Simulation summary

Compound  Symmetry  System  Functional  Shortest Bi–Hf bond length, q = +1 [Å]  Displacement of Bi from the lattice site in charge state +1 [Å]  Shortest Bi–Hf bond length, q = 0 [Å]  Displacement of Bi from the lattice site in charge state 0 [Å]  Shortest Bi–Hf bond length, q = -1 [Å]  Displacement of Bi from the lattice site in charge state -1 [Å]
1T-HfS2  P-3m1  Bi on S's site  DD-RSH-CAM  3.17  0.62  3.01  0.54  2.90  0.50